Calculated properties

With DFT-r2SCAN, we obtain for an O atom (bonded to 4 In; 3.37 Å from the defect) at an O vacancy holding one H (charge +1; as H on metal; the missing O was bonded to 4 In; nearest metals In at 2.0 Å, In at 2.4 Å, In at 2.5 Å, In at 2.6 Å and In at 3.4 Å) in amorphous In$_{2}$O$_{3}$ (remark: not checked against measurements; a learned potential made the glass; without the cell's charged background, about 0.2 eV higher per unit of positive charge; with the core hole its sign may differ) an O 1s binding energy shift in the initial-state approximation, relative to the O mean in the pristine film of 0.23 eV and an initial-state O 1s core-level shift (CLS) from the same atom's binding energy in the pristine structure of 0.10 eV.
With LAK on r2SCAN geometries, we obtain for tin-doped diamond (Fd-3m, 1.56% of C sites substituted, 2.8×10²¹ cm⁻³) (regularly spaced neutral dopants, constrained to the pristine r2SCAN cell, no SO coupling) (remark: not checked against measurements) an electron–dopant scattering potential (rms matrix element × cell volume) for states 0.88 Å⁻¹ apart and 0.00 eV from the band edge of 25 eV Å³.
With r2SCAN on HSE06 geometries, we obtain for the point defect Ag$_\text{Ti}$ in rutile (TiO$_{2}$) (charge -2, spin 1/2, about C2h symmetry, nucleus: Ti with 6 O at 1.87 to 2.05 Å, 3.49 Å from the atom with the most spin, mean of 2 alike) (remark: not checked against measurements) a ⁴⁷Ti quadrupolar coupling constant of -14.2 MHz.
With r2SCAN+rVV10//rev-vdW-DF2, we obtain for HCl adsorbed on a silicon-terminated NbSi$_{2}$(10$\bar{1}$2) slab precovered with 9.1 chlorine atoms per nm² (lateral cell area: 1.53 nm²) (remark: the same calculation in rev-vdW-DF2 missed its lab check on clean surfaces; the surface itself rearranges; the layer rearranges into a lower form than its reference; the search may have missed a lower arrangement of the layer; may include a further rebuilding of the surface) a chemisorption or physisorption energy (negative if bound) of -0.18 eV and a weakening of adsorption relative to the clean surface (positive if weaker) of 0.05 eV.
Calculations on the point defect La$_\text{Zr}$ in HfZrO$_{4}$ (Pc) (spin state with total moment 3 μB for defect charge +2 and 2 μB for defect charge +1) with DFT-HSE06 (remark: the same atoms are lower as another defect; the spin is unsure; the carrier changes its orbital on the way; the host also self-traps holes; such barriers missed their lab check, and real ones can be far lower) yield a height of the crossing point above the initial-state minimum in the configuration coordinate diagram, hole capture at q = +1 of 0.11 eV.
Calculations on an O atom (bonded to 3 In and 1 Zn; 2.60 Å from the defect) at interstitial H (charge +1; as a hydroxyl; nearest metals In at 2.7 Å, In at 2.7 Å, In at 2.9 Å, Zn at 3.1 Å and In at 3.1 Å) in amorphous In-Ga-Zn oxide (In:Ga:Zn = 10:1:1) with LAK on r2SCAN geometries (remark: such values missed their lab check; a learned potential made the glass; the sign means little, as η is near 1) yield a ¹⁷O C_Q of -1.89 MHz.
Calculations on a Si$_\text{C}$-Ti$_\text{Si}$ pair in 4H-SiC (energetically preferred configuration in each charge state) with DD-r2SCAN (remark: not checked against measurements) yield an acceptor level (0/−) above E$_{v}$ of 3.08 eV, a shift per unit pressure of the (0/-1) defect level measured from the valence band edge, E$_{T}$ − E$_{V}$ of 9 meV/GPa and a pressure coefficient of E$_{C}$ − ε(0/-1) of -6 meV/GPa.
Calculations on the reaction La-O + HCl → La-Cl + H-O of one molecule with one La-O bond in a-La$_{2}$Si$_{2}$O$_{7}$ (one scissile bond of 2.16 Å chosen for a low-energy product, 6 O around the attacked La, 3 La around the leaving O at 127° and 138° to the scissile bond) with PBE0-D3(BJ) on r2SCAN+rVV10 geometries (remark: a learned potential made the glass) yield a theoretical band gap E$_{g}$ at Γ of the pristine host (no molecule present) of 6.68 eV.
With optB88-vdW//rev-vdW-DF2, we obtain for the reaction CH4* → CH3* + H* on Ru(10-15) precovered with 7.4 CH3 per nm² (1.35 nm² cell) (remark: not checked against measurements) a reaction energy with each species adsorbed separately of 0.63 eV.
With DFT (LDA), we obtain for polar orthorhombic (Pca21) Hf$_{0.25}$Zr$_{0.75}$O$_{2}$ with La on 6.25% of the cation sites and compensating vacancies on 1.56% of the O sites (zero stress, single Zr$_{23}$Hf$_{7}$La$_{2}$O$_{63}$ SQS, single domain, axis 1 ∥ long axis, axis 3 ∥ P (fluorite reference)) (remark: not checked against measurements) a piezoelectric tensor component d$_{33}$ of -3.8 pm/V, a piezoelectric tensor component d$_{31}$ of -0.6 pm/V, a piezoelectric tensor component d$_{32}$ of -3.1 pm/V, a piezoelectric tensor component d$_{15}$ of -2.3 pm/V, a piezoelectric tensor component d$_{24}$ of 8.3 pm/V and an effective piezoelectric coefficient d33,f of a clamped film along c of -5.08 pm/V.
With PBEsol on r2SCAN geometries, we obtain for an extra Au atom in amorphous WSi2 (relaxed from the largest voids, mean over sites) (remark: not checked against measurements; a learned potential made the glass) an E$_{sol}$ (ref. bulk Au) of 0.26 eV.
Calculations on 5-atom Mg cluster on the Mo(110) surface (lowest-energy isomer identified, without surface reaction) with r2SCAN+rVV10 (remark: this method missed its lab check) yield an energy gain per atom on clustering of isolated adatoms (positive if clustering is favorable) of 0.11 eV, an E$_{form}$ per atom (vs. bulk metal) of -0.61 eV, a cluster binding energy per atom with respect to atoms in vacuum (> 0 if bound) of 2.43 eV and a fragmentation energy into adsorbed clusters of 3 and 2 atoms of 0.27 eV.
Calculations on a Ti$_\text{Hf}$-H$_\text{i}$ pair in polar orthorhombic HfO$_{2}$ (Pca2$_{1}$) (charge +2, spin 1/2, about C1 symmetry, nucleus: Ti with 7 O at 1.89 to 2.43 Å and 1 H at 2.33 Å, part of the defect, 2.07 Å from the atom with the most spin) with DD-PBE0 on HSE06 geometries (remark: not checked against measurements; the electron may be partly the host's own) yield a ⁴⁷Ti quadrupolar coupling constant of 39.4 MHz.
Calculations on the point defect Ir$_\text{Zr}$ in baddeleyite (ZrO$_{2}$) (charge +1, spin 1, about C1 symmetry, nucleus: O with 1 Ir at 1.85 Å and 2 Zr at 2.18 to 2.27 Å, 1.85 Å from the atom with the most spin) with PBEsol on HSE06 geometries (remark: the ground state is unsure) yield an a$_{iso}$(¹⁷O) of -6.09 MHz, an anisotropic ¹⁷O hyperfine coupling constant b (A∥ = a + 2b) of 12.1 MHz, a quadrupolar coupling constant χ of oxygen-17 of -3.83 MHz and a ∫(ρ↑ − ρ↓) dV over the atom's Voronoi cell of 0.310 electrons.
Calculations on the point defect Ni$_\text{Si}$ in sinoite (Si$_{2}$N$_{2}$O) (charge 0, spin 2, about C1 symmetry, nucleus: N with 2 Si at 1.70 Å and 1 Ni at 1.84 Å, 1.84 Å from the atom with the most spin) with DFT-HSE06 yield a spin-up minus spin-down p occupation in the atom's PAW sphere of 0.211 electrons.
With DFT-r2SCAN, we obtain for the point defect B$_\text{i}$ in wurtzite BeO (in the lowest-energy configuration along its migration path) (remark: depends on the cell's size; an unsure charge correction; not checked against measurements) a defect relaxation volume in charge state +3 at E$_{F}$ = E$_{VBM}$ of 6.3 Å³ and a relaxation volume of the defect with charge +3, electron chemical potential at the CBM of 30.0 Å³.